Simulation summary

Within DFT-r2SCAN, Cs3Li2Al3TiF18 [No. 160] is found to have a volume per atom of 16.5 Å3/atom. Within DFT-PBEsol, Nb3Fe2Co4Al3 [No. 164] is found to have a maximum atomic magnetic moment μ_max of 0.82 μ_B, a μ0M of 0.31 T, an absolute value of the spin polarization at EF of 99 % and an energetic preference for ferromagnetism over the lowest-lying alternative ordering of 20 meV per magnetic atom. Within r2SCAN+U, MnTcO3 [No. 62] is found to have a total magnetic moment per atom of 0.00 μB/atom. Within DFT-r2SCAN, a La2Mn2ThP2O4(1 1 6) slab [No. 139] (remark: perhaps lowered by a distortion) is found to have a surface energy of 1.65 J m⁻².